Simulation summary

formula & space group & case & functional & remark & result \\
\hline
rhombohedral Cd4 S1 Se4 Zn1 & R3m, No. 160 & - & SCAN+rVV10 & doubtful: it includes the strain energy of another functional's geometry & formation energy from the elements -0.69 eV atom⁻¹ \\
tetragonal Al2 In2 P1 Sb3 & P-4m2, No. 115 & - & HSE06 & - & theoretical E$_{g}$ 1.08 eV \\
orthorhombic As2 Be1 Sr2 & Cmc2$_{1}$, No. 36 & - & PBEsol & - & formation energy from the elements -0.89 eV atom⁻¹ \\
CsRbBr2F2 & I4mm & at 1 GPa & r2SCAN & - & min. optical phonon freq. at Γ (imag. as negative) 34.00 cm⁻¹; average ε$_{∞}$ 2.787; orientationally averaged refractive index in the long-wavelength limit 1.669; n$_{e}$ − n$_{o}$ 0.403 \\
GaAlN2 & P2/m & - & PET-MAD-S 1.6 (machine-learned potential) & - & lattice thermal conductivity at 300 K, averaged over x, y and z 12.32 W/(m·K); average lattice thermal conductivity of the isotopically pure crystal at 300 K 12.37 W/(m·K) \\
orthorhombic C1 Si1 Ta2 & Pmc2$_{1}$, No. 26 & - & r2SCAN & - & bulk resistivity at room temperature 62.1 micro-ohm cm \\
orthorhombic Ga2 Mg1 N4 Sn1 & Pmm2, No. 25 & - & PBEsol & - & θ$_{D}$ from elastic constants 524.5 K \\
Ca4Ta2O9 & P63/m & - & SevenNet-l3i5 (machine-learned potential) & - & bulk modulus B 98 GPa \\
orthorhombic Al1 In1 Sc4 & Amm2, No. 38 & - & r2SCAN & - & a-axis length 6.237 Å; b 4.968 Å; lattice constant c 8.585 Å; volumetric mass density 4.015 g cm⁻³; average nearest-neighbor distance 2.922 Å; average distance between Al and its 11 nearest neighbours 3.117 Å \\
CdZnS2 & P-4m2 & - & r2SCAN & - & a-axis length 3.957 Å; lattice constant c 5.710 Å; volumetric mass density 4.494 g cm⁻³; average nearest-neighbor distance 2.398 Å; minimum first-shell distance around Zn 2.354 Å; distance from Zn to its farthest first-shell neighbor 2.354 Å \\
trigonal Al1 Cl6 Mg1 Tl1 & P312, No. 149 & - & HSE06 & - & elastic modulus C$_{33}$ 23.06 GPa; elastic modulus C$_{44}$ 6.71 GPa; VRH Poisson's ratio 0.308; polycrystalline longitudinal sound velocity 3.282 km/s; transverse wave speed c$_{T}$ in a polycrystalline solid 1.730 km/s; θ$_{D}$ from elastic constants 189.7 K \\
rhombohedral LaAlO$_{3}$ & - & - & r2SCAN+D3(BJ)-ATM & without LO-TO splitting & highest phonon wavenumber at q = 0 (without LO–TO splitting) 775 cm⁻¹ \\
orthorhombic Ag2 Mn1 Se4 Zr1 & Fmm2, No. 42 & - & HSE06 & - & bulk modulus B 47 GPa \\
Ta2RuAl & Immm & - & MS0 & - & cell volume per atom 15.7 Å³/atom \\
cubic Mg4 Sc1 Sr1 & F-43m, No. 216 & +2.4% uniaxial strain along [110] & r2SCAN & - & min. optical phonon freq. at Γ (imag. as negative) 110.3 cm⁻¹ \\
tetragonal Mo5 Pt2 Ta1 & P-4m2, No. 115 & - & BEEF-vdW & - & formation energy from the elements -0.14 eV atom⁻¹ \\